Computed values

Compound  Symmetry  Case  Theory  Remark  Result
a-HfO2 (6.7 OH/nm²)  -  O atom (bonded to C and Si, and to Hf of the surface) of intact adsorbed SiMe3(OEt), θ = 0.84 nm⁻²  r2SCAN on r2SCAN+rVV10 geometries  one small patch, and a learned potential made the glass  net Bader charge of the oxygen atom in the ground state -1.38 e; Bader atomic charge q(O) in the core-hole final state, hole charge counted -0.81 e; ΔN_Bader of the adsorbate (core-hole state minus ground state, overestimates charge transfer) 0.12
α-aluminum(III) oxide  R-3c, rhombohedral  vacancy–gallium defect pair (VAl–GaAl), charge -3, atom: O with 3 Al at 1.76 to 1.85 Å, 2.1 Å from the defect  r2SCAN  -  net Bader charge on O in the ground state -1.65 e; Δq_Bader(O) relative to the pristine bulk 0.03 e
a-SiO2 (4.1 OH/nm²)  -  surface O atom (bonded to Si, and to Hf of the adsorbate; 0.4 Å below the adsorbate-free surface's top heavy atom; one of 2 alike) beside the adsorbed product of the step (O)2Hf(NEtMe)2* + H2O → (O)2Hf(NEtMe)(OH)* + HNEtMe (earlier: Hf(NEtMe)4 binds at O-H and loses NEtMe as HNEtMe, then the grafted group loses NEtMe as HNEtMe to another O-H), θ = 0.69 nm⁻²  r2SCAN on r2SCAN+rVV10 geometries  one small patch, and a learned potential made the glass; the surface is metastable, as it has a lower form; the product may have lower forms  net Bader charge of the oxygen atom in the ground state -1.47 e; Bader atomic charge q(O) in the core-hole final state, hole charge counted -0.83 e; initial-state ΔBE(O 1s) range across like atoms (max − min) 0.13 eV
bare (10-10) face of AlN  -  O atom (bonded to Mo) of intact adsorbed MoO2Cl2, θ = 1.08 nm⁻²  r2SCAN on r2SCAN+rVV10 geometries  partly dissociated, with a bond stretched by over 18%; at best metastable, as a reacted form is lower; less sure, as electrons probably drifted into a level that the hole pulls down  Bader atomic charge q(O) in the core-hole final state, hole charge counted -0.49 e; ΔN_Bader of the adsorbate (core-hole state minus ground state, overestimates charge transfer) 0.42
amorphous Si3N4 slab terminated by NH2 (4.3 nm⁻²) and NH (4.3 nm⁻²)  -  O atom (in O2; bonded to O, and to N of the surface) of reacted O2 (split into O (on N) and O (on Si)), θ = 0.86 nm⁻²  r2SCAN on r2SCAN+rVV10 geometries  one small patch, and a learned potential made the glass; the surface is metastable, as it has a lower form; other products may be lower  net Bader charge of the oxygen atom in the ground state -0.28 e
clean monoclinic ZrO2(-111) slab  -  surface O atom (bonded to 2 Zr, and to Si of the adsorbate; 0.2 Å above the adsorbate-free surface's top heavy atom) beside reacted Si2Cl6 (split into Cl4Si2 (on O and Zr) and 2 × Cl (on Zr)), θ = 0.75 nm⁻²  r2SCAN on r2SCAN+rVV10 geometries  other products may be lower  net Bader charge of the oxygen atom in the ground state -1.52 e; Bader atomic charge q(O) in the core-hole final state, hole charge counted -0.90 e
monoclinic HfZrO4 (hafnium zirconate)  Pc, monoclinic  oxygen–silicon defect pair (O_i–Si_Hf), polar orthorhombic phase, Hf and Zr in alternate (001) planes, charge +2, on the O site with 2 Hf at 2.13 to 2.25 Å and 2 Zr at 2.13 to 2.26 Å, atom: O with 1 O at 1.48 Å, 1 Hf at 2.06 Å and 1 Zr at 2.21 Å, part of the defect  r2SCAN  -  net Bader charge on O in the ground state -0.68 e
rutile tin(IV) oxide  -  hydrogen–nitrogen defect pair (H_i–N_O), net charge 0 e  r2SCAN  -  average net Bader charge of 2 oxygen atoms at a distance of 3.5 Å from the defect centre -1.29 e